When the reaction CH2CH* + O* → C2H2* + OH* on Ni(111) is calculated with optB88-vdW//rev-vdW-DF2 (remark: the same calculation in rev-vdW-DF2 missed its lab check), the activation energy Ea (reference: reactants adsorbed separately) is 1.08 eV.